Computed values

Compound & System & Method & CBM effective mass [m₀] & lab value \\
\hline
alpha-CdIn2Se4 & biaxial ε_∥ = +1%, (001) plane & r2SCAN meta-GGA & 0.15 & unstrained CdIn2Se4 (α, P-42m): electron mass = 0.15 m_e (300 K, thermoelectric power) \\